Calculated properties

α-cristobalite SiO2(101) with 4.9 single silanols per nm², reaction O-H* + GeCl4 + NH3 → O-GeCl3* + NH3·HCl (first ligand exchange), 1.63 nm² cell by HSE06-D3(BJ)//r2SCAN+rVV10 with a CCSD(T) cluster correction (remark: not checked against measurements) → co-adsorption energy of both molecules before reaction, negative if bound -1.17 eV, ΔE$_{rxn}$ from separated reactants to products still adsorbed on the surface -1.72 eV